Formula  Symmetry  System  experiment  Method  Remark  Result
Ba4ZnAg2Al  Pmm2  Pmm2 atomic arrangement with 0% mixed pairs  -  MACE-MPA-0 (machine-learned potential)  -  energy measured from that of the Pmm2 ordering with an unlike-pair fraction of 50% -3.620 meV atom⁻¹
TiRuAl5  P4/mmm  biaxial ε∥ = -3%, (001) plane  -  r2SCAN  -  mean atomic volume 15 Å³ per atom
BaCaPb4  Pnma  (010) plane strained biaxially by +4.5%, remaining dimensions unchanged  -  HSE06  -  electronic density of states near the Fermi level (within about 0.4 eV) 0.457 states/eV per atom; E_strained − E_unstrained 27.14 meV atom⁻¹; half-trace of the in-plane stress tensor (compression negative) 2.408 GPa
CGe8Si3  P3m1  -  -  r2SCAN  -  ρ_calc 4.643 g/cc; mean nearest-neighbour distance 2.311 angstrom; a 3.831 angstrom; unit cell dimension c 19.06 angstrom; average distance from the C site to its 4 nearest neighbors 2.209 angstrom
BaSr3O3  Ima2  -  -  PBEsol+D3  doubtful: it includes the strain energy of another functional's geometry  formation energy -2.4 eV atom⁻¹
ZrSnS2Se2  P3m1  (0001) plane strained biaxially by +2.4%, remaining dimensions unchanged  -  LDA  -  harmonic average of the effective mass of holes over crystal directions 0.653 m0
MnCo2Si  Fm-3m  on the lattice of MnRh2Si  unstrained MnCo2Si (Heusler, Fm-3m): ordered moment 3.57 μB (for Mn)  LDA  -  electronic density of states near the Fermi level (within about 0.2 eV) 0.379 states/eV per atom; mean Fermi velocity ⟨vF⟩ 4.377 10⁵ m/s; spin polarization near EF 92.01 %; highest spin magnetic moment among all atomic sites 2.985 μ_B
Ni6Pd2Sn3Sb  Pmm2  +0.5% uniaxial strain along [001]  -  optB88-vdW  -  electronic density of states near the Fermi level (within about 0.4 eV) 0.660 states/eV per atom
In8Ge3  C2/m  +3.6% biaxial strain in the (001) plane  -  PBEsol  -  a 10.27 angstrom; b 4.878 angstrom; unit cell dimension c 10.41 angstrom; ρ_calc 7.325 g/cc; mean nearest-neighbour distance 2.990 angstrom; d_min(In–first shell) 2.987 angstrom
MnFe2Al4  R-3m  -  -  RPA@PBEsol  doubtful: it includes the strain energy of another functional's geometry  formation energy -0.2 eV atom⁻¹
Y3Ni2Ag3  P-62m  biaxial ε∥ = +2%, (0001) plane  -  HSE06  doubtful: the average over energy may be far from the value at the Fermi level itself, and can even change the other way  electronic density of states near the Fermi level (within about 0.2 eV) 0.574 states/eV per atom
Al4As3Sb  P-4m2  -  -  PBEsol  -  mean atomic volume 24 Å³ per atom
Zn2GePbP4  I-4  -  -  PBE0  -  calculated minimum direct energy gap 1.863 eV
Sn2Pb3STe4  C2/m  -  -  r2SCAN  -  ρ_calc 7.244 g/cc; mean nearest-neighbour distance 3.112 angstrom; a 14.92 angstrom; b 4.496 angstrom; unit cell dimension c 10.99 angstrom; lattice parameter β (conventional cell) 119.4 °
Li2SiTeO6  R3  -  -  PET-OMat-S (machine-learned potential)  -  mean atomic volume 10 Å³ per atom
AgPd2Zn  P4/mmm  started as P4/mmm  -  LDA  -  electronic density of states near the Fermi level (within about 0.2 eV) 0.240 states/eV per atom; modulus of rigidity (Hill average) 52.52 GPa; Hill-averaged Young's modulus 143.5 GPa; relative total energy (Fm-3m phase taken as zero) -52.05 meV atom⁻¹; isotropic Poisson ratio (VRH) 0.367; longitudinal sound speed in the polycrystalline material 4.702 km/s
C3H3BrN2O3  P21/m  biaxial ε∥ = +0.5%, (100) plane  -  r²SCAN+D3(BJ)  -  mean atomic volume 12 Å³ per atom
SnSi3O8  Cmmm  -  -  DD-PBE0  -  calculated minimum direct energy gap 6.283 eV
BaPd3Ni2  P6/mmm  -  -  HSE06  -  mean atomic volume 18 Å³ per atom
Co6BGa2  P-62m  without spin polarization  -  AM05  -  electronic density of states near the Fermi level (within about 0.2 eV) 1.832 states/eV per atom
MgCu2In2S5  Cc  -  -  r2SCAN  -  calculated energy gap 0.5 eV
CsUTiTe5  Pmma  -  -  HSEsol  -  calculated energy gap 0.0 eV
Li2AgF3  P-3m1  pressure: 3 GPa  -  HSE06  -  mean atomic volume 10 Å³ per atom
YTiPt6  P4/mmm  -  -  HISS  -  electronic density of states near the Fermi level (within about 0.2 eV) 0.309 states/eV per atom